{"compound": "Nb6Ru7 (10-11)", "space_group": "R-3m", "system": "film thickness 8.7 Å", "method": "r2SCAN+SOC", "electron work function [eV]": 4.0}
{"compound": "NiP2Y (100)", "space_group": "I-4m2", "system": "film thickness 3.8 Å", "method": "LDA", "electron work function [eV]": 4.2}